Formula & Space group & System & observed & Theory & Result \\
\hline
ScRu3B2 & No. 191 & - & - & r2SCAN & shear modulus 111 GPa; Young's modulus 289 GPa \\
FeAl3O6 & No. 146 & (2-1-13)-oriented surface & - & r2SCAN+U & surface energy 1.89 J/m2 \\
Ca6PdSi2 & No. 189 & - & - & r2SCAN+rVV10 & density 2.73 g/cm³; energy above competing phases 104 meV/atom; cohesive energy 3.48 eV/atom; states at Fermi level 0.72 per eV per atom \\
LiAgAl2S4 & No. 82 & - & - & r2SCAN & volume 20.5 Å³/atom \\
NaLi3CaC18As & No. 156 & - & - & r2SCAN & net magnetic moment 0.00 μB/atom \\
Zr2Si & No. 140 & - & formation enthalpy -208.5 kJ/mol (tetragonal) & r2SCAN & formation energy -0.83 eV/atom \\
LiYMgWN4 & No. 33 & - & - & r2SCAN, for one domain at 0 K & size of the longitudinal piezoelectric coefficient d along c 204.3 pC/N \\
PrNi2Pd2Al & No. 65 & - & - & r2SCAN & phonon-limited resistivity at 300 K 13.8 μΩ cm \\